Computed values

formula, case, method, remark, log10 of the ratio of the uptake rate on Cu(111) to that on HfO2 at 150 °C
bare Cu(111) versus amorphous HfO2 with 6.7 OH per nm², "initial uptake of tetrakis(tert-butoxo)hafnium after the inhibitor 3-hexyne (100 Pa; a full layer wherever it stays), precursor at 10 Pa", transition-state theory on optB88-vdW//r²SCAN+rVV10 (no better than guessing on published processes), "r2SCAN+rVV10 missed its lab check on sticking probabilities; first steps on ideal surfaces, not a film's selectivity; one patch of a glass that a learned potential made; this approach missed its lab check on selectivity; uptake on Cu(111) is rough", -0.5